Simulation summary

We ran r²SCAN on carbon substituted for silicon at the (101) twin boundary in MnP-structured NiSi (number of solute atoms per unit GB area = 0.99 nm⁻²) (remark: a lower structure may exist) and found that its d$_{min}$(C-Ni) is 1.99 Å, its d$_{min}$(C-Si) is 2.02 Å, its net atomic charge of the C solute from Bader analysis is -1.53 e and its segregation-induced normal expansion of the grain boundary, relative to the undecorated boundary is 0.00 Å. We ran r²SCAN on C in an interstitial site of the Σ3 (112)[1$\bar{1}$0] symmetric tilt boundary of CsCl-type NiAl (number of solute atoms per unit GB area = 1.24 nm⁻²) and found that its d$_{min}$(C-Ni) is 1.85 Å, its d$_{min}$(C-Al) is 1.94 Å, its net atomic charge of the C solute from Bader analysis is -1.91 e and its segregation-induced normal expansion of the grain boundary, relative to the undecorated boundary is 0.07 Å.